DFT results

Compound & Symmetry & Case & Functional & Remark & Result \\
\hline
PdPtMn2 & Pmmm, #47 & - & PBEsol & not the ground state & ρ 11.85 g/cm3; average nearest-neighbor distance 2.673 angstrom; cell parameter a 2.897 angstrom; unit-cell edge length b 3.437 angstrom; c-axis length 5.791 angstrom; average distance from the Mn site to its 12 nearest neighbors 2.748 angstrom \\
Ti4Mg2CN & P-3m1, #164 & - & SCAN & - & density of electronic states g(E) within roughly 0.2 eV on either side of the Fermi level 0.622 states/eV per atom \\
CuSr2LiO4 & P4/mmm, #123 & - & PBEsol & - & compression modulus 102 GPa \\
SnLa2CaO6 & R-3, #148 & - & LDA & - & theoretical smallest valence-to-conduction band gap at the same k-point 4.580 eV \\
MoPt2 & Immm & at 12 GPa & PBEsol+DMFT & - & largest paramagnetic-state d-shell local moment at long times 0.097 μ_B; largest instantaneous d-shell magnetic moment 1.772 μ_B; quasiparticle mass enhancement 1.073 \\
GaCoFe & P63/mmc, #194 & - & LDA & doubtful: it includes the strain energy of another functional's geometry & ΔEf -0.15 eV per atom \\
Al4Ga3InN8 & P3m1, #156 & - & GLLB-SC & - & average electron effective mass 0.33 m_e \\
Mn2TaHf & P4/mmm, #123 & - & PBEsol & - & cell volume per atom 14.4 A^3/atom \\
NiPtFeMn & P4mm, #99 & - & r²SCAN & not the ground state & cell volume per atom 13.4 A^3/atom \\
LuKTe2 & R-3m, #166 & using the KGdTe2 cell parameters & HSE06 & - & theoretical smallest valence-to-conduction band gap at the same k-point 3.202 eV \\
Sr2AuCuP2 & P-6m2 & - & HISS & - & elastic stiffness c44 39.21 GPa; νH 0.227; longitudinal sound speed in the polycrystalline material 4.633 km s⁻¹; vt (polycrystal) 2.754 km s⁻¹; ΘD (elastic) 324.2 K \\
In5BN5Sb & Cm, #8 & - & r²SCAN & - & density of electronic states g(E) within roughly 0.4 eV on either side of the Fermi level 0.147 states/eV per atom \\
InRhRuHf & P-43m, #215 & +3% biaxial strain parallel to (111) & PET-OMAD-S (machine-learned potential) & - & strain energy 29.81 meV/atom; mean in-plane stress σ∥ (positive = tensile) 9.364 GPa \\
Cu2BaO2 & I41/amd, #141 & +3% (001) biaxial strain, out-of-plane dimension fixed & CHGNet 0.3.0 (machine-learned potential) & - & strain energy 10.75 meV/atom; mean in-plane stress σ∥ (positive = tensile) 3.063 GPa \\
Bi3Pb7O2 & I4/mmm, #139 & - & MACE-MPA-0 (machine-learned potential) & - & lowest optical-branch frequency at the BZ center (negative for an imaginary mode) -76.18 1/cm \\
AlAgGeO4 & I-4, #82 & - & PBEsol & - & cell volume per atom 14.2 A^3/atom \\
Cu4Ru2NbTa & Pmm2, #25 & [001] axis strained uniaxially by +2% & vdW-DF-C09 & - & theoretical band gap 0.00 eV \\
Sn2Fe2Ag4Se7S & Pm, #6 & - & HSE06 & - & theoretical band gap 1.16 eV \\
Ru5MoSi4 & P4/mmm, #123 & - & r²SCAN & - & Hill shear modulus 117.5 GPa; Young's modulus (Voigt–Reuss–Hill average) 309.9 GPa; elastic stiffness c11 536.5 GPa; elastic stiffness c12 148.1 GPa; elastic stiffness c13 174.2 GPa; elastic stiffness c33 491.5 GPa \\
Al2Au2GeO6 & C2/m, #12 & - & r2SCAN-L & - & theoretical band gap 1.00 eV \\
AgCo & R-3m, #166 & +1.6% (0001) biaxial strain, out-of-plane dimension fixed & LDA & - & density of electronic states g(E) within roughly 0.2 eV on either side of the Fermi level 1.233 states/eV per atom; average Fermi velocity 3.044 10⁵ m/s; degree of spin polarisation around EF -75.30 %; highest spin magnetic moment among all atomic sites 1.702 μ_B; MAE (positive for easy axis) -0.090 meV/atom; volumetric magnetocrystalline anisotropy Kmc (positive for easy axis, negative for easy plane) -1.054 MJ/m³ \\
AlIn2PAs2 & Imm2, #44 & - & PBEsol & - & Hill shear modulus 31.71 GPa; Young's modulus (Voigt–Reuss–Hill average) 81.80 GPa; νH 0.290; empirically estimated Vickers hardness 4.789 GPa; longitudinal sound speed in the polycrystalline material 4.736 km s⁻¹ \\
Ni5Si3 & Cmmm, #65 & - & PBEsol & - & density of electronic states g(E) within roughly 0.2 eV on either side of the Fermi level 0.443 states/eV per atom \\
Ir6MnTa & P4/mmm, #123 & - & MACE-MPA-0 (machine-learned potential) & without LO-TO splitting & top zone-centre optical mode 206 1/cm \\
Sn3Hf2S2Se8 & P3m1, #156 & +3% biaxial strain parallel to (0001) & PET-MAD-S 1.6+D3(BJ) (machine-learned potential) & - & cell volume per atom 26.1 A^3/atom \\
Ti2N2Se & P-3m1 & - & TM & - & density of electronic states g(E) within roughly 0.2 eV on either side of the Fermi level 0.134 states/eV per atom \\
Ir4FeSi2 & R-3m, #166 & - & TPSS & - & cell volume per atom 14.0 A^3/atom \\
InCu5F8 & C2/m, #12 & - & HSE06 & - & average distance from the Cu site to its 6 nearest neighbors 2.499 angstrom \\
PdPtCo2 & P4/mmm, #123 & - & LDA & - & compression modulus 253 GPa \\
Lu2InGaC2O2 & P3m1 & - & r²SCAN & - & lowest optical-branch frequency at the BZ center (negative for an imaginary mode) 62.92 1/cm \\
BiNb2N6 & C2/m, #12 & - & MACE-MPA-0 (machine-learned potential) & doubtful: it relaxed to a cell whose proportions differ from the given one's by over 8%; without LO-TO splitting & top zone-centre optical mode 650 1/cm \\
BaAg2GeSe4 & I-42m & - & LDA & doubtful: it includes the strain energy of another functional's geometry & ΔEf -0.65 eV per atom \\